Computed values

## bare Ru(0001) as against amorphous SiO2 with 4.1 × 10¹⁴ OH/cm², initial uptake of tricarbonyl(trimethylenemethane)ruthenium after the inhibitor pentanenitrile (100 Pa; a full layer wherever it stays), at 10 Pa precursor
transition-state theory on rev-vdW-DF2//r2SCAN+rVV10 (no better than guessing on published processes) results
remark: this method missed its lab check on sticking probabilities; first steps on ideal surfaces, not a film's selectivity; one patch of a glass that a learned potential made; the reference surface relaxed to a lower form; the slab has a lower form; this approach missed its lab check on selectivity; uptake on Ru(0001) is rough
log10 of the uptake rate on Ru(0001) over that on SiO2 (150 °C): -3.1